Computed values

Crystal & Symmetry & System & Theory & Result \\
\hline
Pd3Se2 & R3 & Br substituting for Se, 1 in 14 & MS0 & average DOS within approximately ±0.4 eV of the Fermi level 0.392 states/eV per atom \\
tetragonal LaRhAsO & P4/nmm, #129 & Si replacing As, 1 in 8 & DFT-HSE06 & ΔE$_{sub}$ -0.3 eV \\
cubic ScAuCuGa & F-43m, #216 & Pd replacing Cu, 1 in 8 & DFT-r2SCAN & ΔE$_{sub}$ -0.9 eV \\
tetragonal LiNi$_2$P$_2$ & I4/mmm, #139 & Mg replacing Li, 1 in 5 & DFT-PBEsol & ΔE$_{sub}$ 0.1 eV \\
tetragonal Zn$_3$SnSe$_4$ & I-42m, #121 & - & DFT-PBEsol & E$_{form}$ -0.5 eV per atom \\
tetragonal La$_2$CoAl$_8$ & P4/mmm, #123 & neutral Al-on-La antisite, 33-atom cell & DFT-r2SCAN & average DOS within approximately ±0.4 eV of the Fermi level 0.377 states/eV per atom \\
monoclinic Co$_4$Ni$_3$Ag & P2/m, #10 & neutral Ag-on-Co antisite (next to 4 Ag, 6 Co and 2 Ni), 32-atom cell, from the pure elements & DFT-PBEsol & E$_{form}$ 0.8 eV \\
tetragonal RbCuC$_2$ & P4$_2$/mmc, #131 & N replacing C, 1 in 16 & DFT-PBEsol & ΔE$_{sub}$ -1.0 eV \\